Calculated properties

C substituting for O in a stack of a-HfO2 and a-SiO2 between TiN(001) electrodes, with 1.7 extra O per nm², in the electrode's outer plane at interface 2 (with the amorphous SiO2), at a site bonded to 1 Si + 1 Ti, 8.6×10¹³ per cm² by DFT (PBEsol) (remark: one site in one model; the defect moves or rebonds away from this site; includes a wider rearrangement of the stack; not checked against measurements) → formation energy for an electron chemical potential equal to the electrode Fermi level, using graphite and gas-phase O2 molecules as references 6.11 eV
h-BN (P6_3/mmc, no. 194), (C(N)–C(N)) defect complex, at the measured lattice, charge -1, spin 1/2, about C2v symmetry, nucleus: N with 3 B at 1.43 to 1.46 Å, 2.54 Å from the atom with the most spin, mean of 2 alike by HSE06 hybrid DFT → nitrogen-14 hyperfine interaction tensor eigenvalue closest to zero -0.44 MHz, intermediate-magnitude principal value of the ¹⁴N hyperfine tensor -0.83 MHz, ¹⁴N HFC tensor principal value of greatest magnitude 1.88 MHz, core spin-polarisation contribution to the ¹⁴N Fermi contact term -0.83 MHz
In-Ga-Zn oxide (amorphous, 5:1:6 metal atomic ratio), O atom (bonded to 2 In and 2 Zn; 3.50 Å from the defect) at interstitial H (charge -1; as a hydroxyl; nearest metals Zn at 2.5 Å, Zn at 2.6 Å, Ga at 2.6 Å, Zn at 2.7 Å and Zn at 3.0 Å) by HSE06 on r²SCAN geometries (remark: such values missed their lab check; a learned potential made the glass; it may ionize in a larger cell; metals trap two of the electrons, and in HSE06 such forms are almost never as stable as charge +1; includes a lasting rearrangement of the glass) → ¹⁷O QCC (C_Q) 5.04 MHz
bare tetragonal SrTiO3(001), TiO2-ended, ordered monolayer of the amine C6H7N (R-NH2 → RNH2*, R = phenyl), packing density 3.3 molecules/nm², 1 per supercell by rev-vdW-DF2 (remark: this kind of calculation missed its lab check; such tilts were far too large) → chain tilt angle from the surface normal 68 degrees
diamond cubic Si, (Ge(Si)–Au(Si)) defect complex, charge 0, spin 3/2, about C3v symmetry, nucleus: Si with 3 Si at 2.34 Å and 1 Au at 2.42 Å, 2.42 Å from the atom with the most spin, mean of 3 alike by PBEsol on HSE06 geometries (remark: the ground state is unsure; the isotropic part lacks core polarization) → ²⁹Si isotropic hyperfine coupling constant -26.2 MHz, ²⁹Si anisotropic hyperfine parameter b (with A∥ = a + 2b) -8.84 MHz
bare Cu(110), ordered monolayer of the thiol C18H38S (R-SH → RS* + ½ H2, R = octadecyl), 5.58 molecules per nm², 1 per cell by r²SCAN+rVV10 on rev-vdW-DF2 geometries (remark: not checked against measurements) → bare-surface work function Φ_0 4.55 eV
perovskite SrZrO3 with 1 La for Sr and 1 N for O in 8 formula units, lowest arrangement found, stress-free, space group Pm, pseudocubic axes a ≤ b ≤ c by PBEsol on r²SCAN+rVV10 geometries (remark: this method missed its lab check) → high-frequency dielectric constant along a 4.87, b-axis optical permittivity 4.85, optical permittivity ε_∞ along c 4.98
TiH2Cl2 + AlH3 → TiH3Cl + AlH2Cl (gas-phase ligand exchange) by ωB97M-V//ωB97X-D3(BJ) (remark: not checked against measurements) → ΔH_rxn at 298 K 38.9 kJ/mol, reaction Gibbs energy Δ_rG at 100 °C and 1 bar 35.6 kJ/mol, reaction Gibbs energy Δ_rG at 200 °C and 1 bar 34.5 kJ/mol, reaction Gibbs energy Δ_rG at 300 °C and 1 bar 33.4 kJ/mol, reaction Gibbs energy Δ_rG at 400 °C and 1 bar 32.2 kJ/mol
rhombohedral perovskite LaAlO3, N(O), total magnetic moment 1 μB for q = 0 and 0 μB for q = -1 by DD-r²SCAN (remark: such barriers missed their lab check, and real ones can be far lower) → classical barrier for electron capture at charge state 0 (configuration-coordinate diagram) 1.50 eV, Marcus-theory energy barrier to electron capture, initial charge 0 1.58 eV, Marcus barrier for hole capture in charge state -1 0.47 eV
4H-SiC (P6_3mc, no. 186), vanadium replacing silicon neighboring fluorine replacing carbon, 4H polytype, charge +1, spin 3/2, on the hexagonal site of C and the quasi-cubic site of Si, about C1 symmetry, nucleus: Si with 3 C at 1.85 to 1.87 Å, 3.16 Å from the atom with the most spin by r²SCAN on HSE06 geometries (remark: this charge is never the stable one; a state with opposed spins is lower; the ground state is unsure; the isotropic part lacks core polarization) → ²⁹Si isotropic hyperfine coupling constant -103 MHz, ²⁹Si anisotropic hyperfine parameter b (with A∥ = a + 2b) -19.3 MHz
amorphous InGaZnO4, Zn atom (bonded to 4 O; 3.92 Å from the defect) at an O vacancy (charge +2; the missing O was bonded to 1 In, 1 Ga and 2 Zn; nearest metals Zn at 2.2 Å, Zn at 2.4 Å, Ga at 2.5 Å, In at 2.6 Å and Ga at 3.5 Å) by r2SCAN meta-GGA (remark: such values missed their lab check; a learned potential made the glass) → ⁶⁷Zn NQCC (C_Q) -19.0 MHz, quadrupolar asymmetry parameter η_Q 0.70
interstitial carbon near the 4H-SiC(11-20)/SiO2 interface, 0.7 Å into 4H-SiC from interface 2, bonded to 1 C + 3 Si at charge +2 and to 1 C + 3 Si at charge -2 by HSE06 hybrid DFT (remark: one site in one model; its depth differs with its charge) → net spin polarization N↑ − N↓ in charge state +1 1 μ_B, d_min of the C atom (bond to C, q = +1) 1.442 Å, q_IAO(C), charge state +1 -0.72 e, maximum on-site spin moment from Hirshfeld partitioning, on C, charge state +1 0.49 μ_B
Si3H8 adsorbed on Si-terminated IrSi(011) (axes b < a < c) precovered with 2.5 CH2CHCH2 per nm², A = 1.57 nm² by rev-vdW-DF2 (remark: it may split as it lands) → Bader charge on the adsorbate (net) -0.01 e, work function shift upon adsorption 0.10 eV, highest harmonic wavenumber of the adsorbate 2154 cm-1
reaction Mo((CH3)3CN)2(CH3NCH2)(N(CH3)2)* → Mo((CH3)3CN)2(N(CH3)2)* + CH3NCH2* on Mo/Si-terminated tetragonal MoSi2(110) by rev-vdW-DF2 (remark: this method puts whole depositions too far uphill) → reaction energy for separately adsorbed reactants and products -1.46 eV
monoclinic ZrO2, Ir(Zr), charge +1, spin 1, about C1 symmetry, nucleus: Zr with 7 O at 2.04 to 2.39 Å, 3.37 Å from the atom with the most spin by r²SCAN on HSE06 geometries (remark: hardly checked against measurements for such a metal; the ground state is unsure; the isotropic part is numerically unsure by about 3 MHz; the isotropic part lacks core polarization; in a test radical the isotropic part was over 25% off the all-electron value) → isotropic ⁹¹Zr HFCC -8.01 MHz
tetragonal rutile SnO2, P(O), total magnetic moment 1 μB for q = +4 and 0 μB for q = +3 by HISS (remark: it has rearranged away from the named sites; one charge is never the lowest (negative U); the same atoms are lower as another defect; an unsure charge correction; such values missed their lab check) → structural relaxation energy of the q = +4 state from the atomic positions of the q = +3 state 0.82 eV, Huang–Rhys factor for lattice relaxation after the charge-state change +3 → +4, evaluated in charge state +4 20, energy of the effective phonon mode at charge +4, 1D configuration coordinate for the +4/+3 transition 33 meV, energy of the effective phonon mode at charge +3, 1D configuration coordinate for the +4/+3 transition 32 meV, PL FWHM (0 K, hole capture, initial charge +3) 0.48 eV
gaseous Pt(MeCp)Me, name: methyl(methylcyclopentadienyl)platinum by G0W0@ωB97X-D3(BJ)//ωB97X-D3(BJ) (remark: not checked against measurements; a ground state's spin is unsure) → ionisation energy of occupied level 13, counted from the highest, degenerate levels grouped 15.0 eV, ionisation energy of occupied level 14, counted from the highest, degenerate levels grouped 16.9 eV, ionisation energy of occupied level 15, counted from the highest, degenerate levels grouped 18.1 eV, ionisation energy of occupied level 16, counted from the highest, degenerate levels grouped 21.1 eV, ionisation energy of occupied level 17, counted from the highest, degenerate levels grouped 21.2 eV, ionisation energy of occupied level 18, counted from the highest, degenerate levels grouped 22.9 eV
RuAl (Pm-3m), N-O pair (interstitial N and interstitial O), CsCl type structure, 108-site supercell by PBEsol on rescaled r²SCAN geometries (remark: not checked against measurements; the interaction reaches far, so further shells and periodic images may matter) → binding energy of the lowest-energy configuration found (positive = attractive) -0.094 eV
bare, unpassivated NiSi(010) (space group No. 62, Pnma setting, b shortest), N atom (bonded to 2 H and C, and to Si of the surface) of intact adsorbed MeNH2, surface concentration Γ = 0.89 nm⁻² by RPBE ΔSCF on r²SCAN+rVV10 geometries (remark: not checked against measurements; the thin slab distorts; the surface is metastable, as it has a lower form) → core-level N 1s binding-energy shift (relative to N bonded to 2 H and C in gaseous MeNH2, after adding the adsorbate-free surface's work function) 0.46 eV
wurtzite AlN, (Zr(Al)–Ge(Al)) defect complex, charge +1, spin 1/2, about Cs symmetry, nucleus: Al with 4 N at 1.87 to 1.92 Å, 2.94 Å from the atom with the most spin, mean of 2 alike by DD-PBE0 on HSE06 geometries (remark: this charge is never the stable one) → quadrupole coupling constant C_Q(²⁷Al) -4.52 MHz, Voronoi atomic spin population ρ 0.013 electrons
H-covered In0.5Ga0.5P(001)-2×2, reaction Zn(C2H5)2(g) + H* → ZnC2H5* + C2H6(g) (exchange with a surface group; the molecule's C atom bonds to the surface group's H atom, and the rest of the molecule stays on the surface) at a surface P atom, one H on each dimer, 1.28 nm² cell by HSE06-D3(BJ)//r²SCAN+rVV10 (remark: not checked against measurements; one random arrangement of the alloy) → reactant adsorption energy (negative if bound) -0.89 eV, ΔE_rxn (separated reactants → separated products) -1.30 eV, E(adsorbed products before desorption) − E(separated reactants) -1.58 eV, E_des of the gas-phase product 0.28 eV
the reaction CH3CH2OH* → CH3CHOH* + H* on Ru(0001) precovered with 5.9 Cl per nm², 1.02 nm² cell by rev-vdW-DF2 (remark: not checked against measurements) → reaction energy for separately adsorbed reactants and products 0.29 eV
CH2CF2* on Rh(100) by r²SCAN+rVV10//rev-vdW-DF2 (remark: the same calculation in rev-vdW-DF2 missed its lab check) → E_ad (negative = bound) -1.69 eV, ΔE_form with CH4, HF and H2 gases as the energy reference 2.37 eV
hydroxyl-terminated α-Al2O3(0001) (bridging OH, 15.3 nm⁻²), ordered monolayer of the silanetriol C11H27NO3Si (O-H* + R-Si(OH)3 → O-Si(OH)2R* + H2O, R = 11-aminoundecyl), packing density 3.41 molecules/nm², 2 per supercell by rev-vdW-DF2 (remark: not checked against measurements; the silanes aren't cross-linked) → energy change per molecule on reaction of the gas with the uncoated surface (negative if energy is released) -1.31 eV, reaction energy per unit area relative to the uncoated surface and gas-phase molecules (negative = favorable) -4.5 eV/nm²
pristine GaN(10-10), surface N atom (bonded to 3 Ga, and to Al of the adsorbate; 0.1 Å above the adsorbate-free surface's top heavy atom; one of 2 alike) beside reacted AlEt3 (split into C2H5Al (on Ga and N) and 2 × C2H5 (on Ga)), surface concentration Γ = 1.01 nm⁻² by r²SCAN+rVV10 (remark: other products may be lower) → min. N-Ga bond distance 1.95 Å, max. N-Ga bond distance 2.04 Å, N–Al(ads) bond length 1.88 Å
a (001) superlattice of perovskite BaTiO3 and CaTiO3, 1 and 1 cation planes in turn, stress-free, space group Pmm2, pseudocubic axes a ≤ b by DFT (PBEsol) (remark: the same calculation in r2SCAN+rVV10 missed its lab check; the cell is polar, so this may be a frozen ferroelectric's response; its symmetry isn't settled) → soft-mode wavenumber along a 150 cm-1, soft phonon frequency for polarization along b 172 cm-1, frequency of the soft mode polarized along c 133 cm-1, Δε_soft/ε_ion along a 0.71, soft-mode fraction of the ionic dielectric constant along b 0.51, relative weight of the soft mode in the phonon part of the permittivity (E ∥ c) 0.56
amorphous SiO2 on amorphous InGaZnO4 (model 2), O atom (bonded to 1 Si at 1.60 Å and 1 In at 2.15 Å with an angle of 130°; 4.0 Å from the defect's centre; 0.5 Å into the amorphous SiO2 from the interface) at an O vacancy with 2 N in place of 2 O beside it (charge 0; 1.3 Å into the amorphous InGaZnO4 from the interface) in a stack by HSE06 ΔSCF (remark: atoms' shifts narrowly missed their lab check; one small model of the interface; includes a wider rearrangement of the stack; atoms move off their sites) → O 1s CLS vs. the same atom with the defect absent 0.48 eV
ligand substitution reaction [Rh(NH3)3(H2O)3]³⁺ + NH3 → [Rh(NH3)4(H2O)2]³⁺ + H2O in water by PBE0-D3(BJ)/SMD//B3LYP-D4 with 12 explicit outer waters (remark: the same calculation in ωB97M-V/SMD missed its lab check; the method's mean absolute error on like measurements is 3.3 log units) → log10 of the stability constant at 25 °C 10.2
surface reaction IrH(PF3)4(ads) → IrH(PF3)3(ads) + PF3(ads) on CO-covered Ir(111) (5.6 CO per nm²), A = 1.61 nm² by harmonic transition-state theory on r²SCAN+rVV10//rev-vdW-DF2 (remark: the same calculation in rev-vdW-DF2 missed its lab check on clean surfaces' barriers; no saddle was found on the path) → 300 °C reverse rate constant per site at unit coverages, log10(k/s⁻¹) -20.2, log10 of the probability of reaction per impinging gas molecule at 300 °C, provided the layer does not block it -2.0
amorphous In-Zn mixed oxide with a molar In-to-Zn ratio of 1:1, Zn atom (neighbours O at 1.92, 1.94 and 1.95 Å; H at 1.65 Å; nearest metal In at 2.90 Å; 1.65 Å from the defect) at an O vacancy holding one H (charge +1; as H on metal; the missing O was bonded to 3 In and 1 Zn; nearest metals Zn at 1.8 Å, In at 2.2 Å, In at 2.3 Å, In at 2.8 Å and In at 2.9 Å) by r2SCAN meta-GGA (remark: such values missed their lab check; a learned potential made the glass) → ⁶⁷Zn NQCC (C_Q) -12.2 MHz, quadrupolar asymmetry parameter η_Q 0.44
gaseous SiF2(NEt2), name: (diethylamido)difluorosilicon by G0W0@ωB97X-D3(BJ)//ωB97X-D3(BJ) (remark: not checked against measurements) → ionisation energy of occupied level 25, counted from the highest, degenerate levels grouped 24.8 eV, ionisation energy of occupied level 26, counted from the highest, degenerate levels grouped 28.3 eV, ionisation energy of occupied level 27, counted from the highest, degenerate levels grouped 37.0 eV
Si-H bond of Si(OSiH3)2(SiH3)-H, a model cluster for native silicon oxide, oxidized by aqueous H2O2 with added HCl, microsolvated by 3 additional waters, 1 M etchant with its components preassociated, oxidation in a single step by LC-ωPBE-D3(BJ)/SMD//B3LYP-D4 (remark: this method missed its lab check) → Δ‡G at 25 °C (greatest increase from the reactants or any preceding local minimum) 144.8 kJ/mol, log10(k_Eyring/s⁻¹) per bond at 25 °C with 1 mol/L pre-associated etchant -12.6